Calculated properties

Ba2CPNBr2 (Cm, monoclinic); evGW0+BSE; binding energy E_bind of the lowest momentum-direct exciton 1.423 eV; E_X (lowest bright state) 3.683 eV; optical absorption threshold at 10 per micron 4.094 eV; reflectivity R(λ = 589 nm) 11.58 %; refractive index n (λ = 589 nm) 2.031
rubidium copper gold carbide Rb2CuAuC4 (P4/mmm, tetragonal), 2 + 2 superlattice; HSE06+BSE (remark: doubtful: differences from other cells or methods may come from unequal k-meshes, smearings or other settings); binding energy E_bind of the lowest momentum-direct exciton 1.036 eV; E_X (lowest bright state) 2.277 eV; optical absorption threshold at 10 per micron 2.091 eV
rubidium copper carbide RbCuC2 (P42/mmc, tetragonal); HSE06+BSE; binding energy E_bind of the lowest momentum-direct exciton 0.974 eV; E_X (lowest bright state) 2.416 eV; optical absorption threshold at 10 per micron 2.412 eV
cubic perovskite NaNbO3; G0W0+BSE; binding energy E_bind of the lowest momentum-direct exciton 0.327 eV; E_X (lowest bright state) 3.723 eV; refractive index at λ = 589 nm from the Bethe–Salpeter equation 2.442
CdCN2 (R-3m, rhombohedral); HSE06+BSE; binding energy E_bind of the lowest momentum-direct exciton 0.407 eV; reflectivity R(λ = 589 nm) 13.12 %; refractive index n (λ = 589 nm) 2.136